Calculations on a single Ti adatom on Ag(110) with r2SCAN+rVV10 yield a dTS(ad–Ag), shortest, lowest-barrier hop of 2.69 angstrom, a perpendicular height at the transition state for the most favourable hop, referenced to the clean surface's highest atom of 1.02 angstrom, a Bader charge in the transition state (TS) of the easiest hop of 1.03 e and an absolute Hirshfeld spin moment of the adatom at the saddle point of the easiest hop of 2.02 Bohr magnetons.